Simulation summary

a-InGaZnO$_4$ cooled at a rate of 270 × 10¹² K/s, Zn atom (neighbours O at 1.89, 1.94 and 2.07 Å; H at 1.71 Å; nearest metal Ga at 2.66 Å; 1.71 Å from the defect) at interstitial H (charge -1; as H on metal; nearest metals Zn at 1.7 Å, In at 1.8 Å, Zn at 2.9 Å, Ga at 3.2 Å and In at 3.4 Å) | LAK ΔSCF on r²SCAN geometries (remark: not checked against measurements; a learned potential made the glass; usually not the lowest form at this charge; includes a lasting rearrangement of the glass; without the cell's charged background, about 0.2 eV higher per unit of positive charge) | ΔE$_B$(Zn 2p) with respect to the pristine-film Zn average 0.57 eV